Compound & Case & Functional & Remark & Relative enthalpy at 298 K (vs. separated reactants) [kJ mol⁻¹] \\
\hline
reactant complex of the gas-phase addition Mo((CH3)3CN)2Cl2 + N2H4 → Mo((CH3)3CNH)((CH3)3CN)(NH2NH)Cl2 & S = 0 & ωB97M-V//ωB97X-D3(BJ) & not checked against measurements & -78.9 \\
the product complex of the gas-phase protolysis Al(N(CH3)2)3 + PH3 → Al(N(CH3)2)2(PH2) + HN(CH3)2 & singlet & ωB97M-V//ωB97X-D3(BJ) & not checked against measurements & -69.6 \\
complex between the products Rh(CH$_{2}$CHCH$_{2}$)$_{2}$(PH$_{2}$) and CH$_{3}$CHCH$_{2}$ of the gas-phase Rh(CH$_{2}$CHCH$_{2}$)$_{3}$ + PH$_{3}$ protolysis & S = 0 & ωB97M-V//ωB97X-D3(BJ) & not checked against measurements & -44.8 \\
reactant complex of the gas-phase abstraction Rh(MeCp)(chd) + OH → Rh(cyclo[CH2CHCHCHCHCH])(MeCp) + H2O & doublet; chd: 1,3-cyclohexadiene & PW6B95-D3(BJ)//ωB97X-D3(BJ) & not checked against measurements & -128.5 \\
product complex of the gas-phase protolysis Ni(CH2CHCH2)Cp + PH3 → Ni(CH2CHCH2)(PH2) + CpH & S = 0 & PBE0-D3(BJ)//ωB97X-D3(BJ) & not checked against measurements & 15.1 \\
intermediate minimum on the potential energy surface for the gas-phase ligand exchange Hf(CH$_{3}$O)$_{2}$(CH$_{3}$)$_{2}$ + Al(CH$_{3}$)$_{3}$ → Hf(CH$_{3}$O)(CH$_{3}$)$_{3}$ + Al(CH$_{3}$O)(CH$_{3}$)$_{2}$ & singlet, with both the reactant and the product bonds & ωB97M-V//ωB97X-D3(BJ) & not checked against measurements & -108.7 \\
complex between the products Ta(CH$_{3}$O)$_{3}$(OH)$_{2}$ and CH$_{3}$OH of the gas-phase Ta(CH$_{3}$O)$_{4}$(OH) + H$_{2}$O protolysis & S = 0 & ωB97M-V//ωB97X-D3(BJ) & not checked against measurements & -47.0 \\
prereaction complex for gas-phase formation of Ga(C$_{2}$H$_{5}$)(OH)$_{2}$ and C$_{2}$H$_{6}$ from Ga(C$_{2}$H$_{5}$)$_{2}$(OH) and H$_{2}$O by protonolysis & S = 0 & r2SCAN-D4//ωB97X-D3(BJ) & not checked against measurements & -55.4 \\
the reactant complex of the gas-phase protolysis ScBr3 + H2O2 → Sc(OOH)Br2 + HBr & singlet & PW6B95-D3(BJ)//ωB97X-D3(BJ) & not checked against measurements & -109.4 \\
reactant complex (RC) of the gas-phase abstraction reaction Zr(N(CH$_{3}$)$_{2}$)4 + CH$_{3}$ → Zr(CH$_{3}$NCH$_{2}$)(N(CH$_{3}$)$_{2}$)3 + CH$_{4}$ & multiplicity: doublet & r2SCAN-D4//ωB97X-D3(BJ) & not checked against measurements & -7.9 \\
reactant-side complex on the gas-phase abstraction pathway from Al(C$_{2}$H$_{5}$)$_{3}$ + O to Al(C$_{2}$H$_{4}$)(C$_{2}$H$_{5}$)$_{2}$ + OH & multiplicity = 3 & PW6B95-D3(BJ)//ωB97X-D3(BJ) & not checked against measurements & -207.6 \\
RhF$_{6}$·CH$_{3}$C(O)OH adduct preceding gas-phase protolysis to Rh(CH$_{3}$C(O)O)F$_{5}$ and HF & quartet state & ωB97M-V//ωB97X-D3(BJ) & not checked against measurements & -130.3 \\